At the r²SCAN level, a (100)-oriented Ta₂MoSi₂ surface (P4/mbm, No. 127) (9.8-Å-thick slab) shows a density of electronic states g(E) within roughly 0.2 eV on either side of the Fermi level of 0.431 states/eV per atom.

At the HSE level, a S substitutional on Se (next to 6 Ge) in Sn₂Ge₅Se₂Te₅ (Cm, No. 8) (1 in every 6 substituted) shows a calculated width of the largest electronic gap close to E_F of 0.702 eV and a calculated energy gap between occupied and unoccupied states of 0.702 eV.

According to r²SCAN, a (100)-oriented Ga₄NAs₂Sb surface (I4̄2m, No. 121) (13.8-Å-thick slab) has a workfunction of 4.90 eV.

According to r²SCAN, Cu₈Ti₃ (C2/m, No. 12) has a calculated bandgap of 0.00 eV.

At the PET-OMat-S+D3(BJ) (machine-learned potential) level, BaCuAs (I41md) shows a stiffness matrix element C44 of 33.00 GPa, an isotropic Poisson ratio (VRH) of 0.250, a speed of sound (longitudinal, polycrystalline) of 3.982 km/s, a v_t (polycrystal) of 2.300 km/s and a Debye temperature from elastic constants of 262.3 K.

According to r²SCAN, a neutral Na-site vacancy (site 1 of 2) in Na₃GaI₄ (I4/mmm, No. 139) (32-atom supercell) (remark: doubtful: the moment doesn't fit the electron count, so bands are partly filled on this k-mesh) has a calculated width of the largest electronic gap close to E_F of 2.145 eV and a calculated energy gap between occupied and unoccupied states of 0.000 eV.

According to HSE, SrLiBiTe3 (P21/m) has a ρ of 5.774 g/cm3, a mean nearest-neighbour distance of 2.978 Å, a lattice constant a of 9.306 Å, a lattice parameter b of 4.477 Å, a c-axis length of 9.745 Å and a β (conventional cell) of 103.5 °.

At the MACE-MPA-0 (machine-learned potential) level, CuHg₂InSe₄ (Cm, No. 8) shows an average volume per atom of 28.1 Å^3/atom.

At the HISS level, a (110)-oriented Al₂SiTe surface (I4̄2d, No. 122) (18.9-Å-thick slab) shows a calculated E_g^dir of 1.613 eV.

At the MS-B86bl level, the (100) surface of Sc2Ru3In (Cmmm) (6.6 Å film) shows a density of electronic states g(E) within roughly 0.2 eV on either side of the Fermi level of 1.036 states/eV per atom.

According to r2SCAN+SOC, Ta₄Al₅ (I4/mmm, No. 139) has a density of electronic states g(E) within roughly 0.2 eV on either side of the Fermi level of 0.327 states/eV per atom.

At the r²SCAN level, Ca₂Ni₃CuSi₂ (P3m1, No. 156) shows a density of electronic states g(E) within roughly 0.2 eV on either side of the Fermi level of 0.478 states/eV per atom.

According to HSE, pyrochlore potassium niobate has a lattice constant a of 10.56 Å.

At the HSE level, Zr₆C₅O (C2/m, No. 12) shows a density of electronic states g(E) within roughly 0.4 eV on either side of the Fermi level of 0.176 states/eV per atom.

According to r2SCAN+rVV10, a neutral Sn vacancy in CoPt6Sn (P4/mmm) (32-atom cell, from the pure elements) (remark: doubtful: it includes the strain energy of another functional's geometry) has an E_form of 2.80 eV.

According to r2SCAN+rVV10, a (100)-oriented film of ruthenium diboride (thickness ≈ 10 Å, Fe substituted for the outermost Ru) has a density of electronic states g(E) within roughly 0.2 eV on either side of the Fermi level of 0.334 states/eV per atom.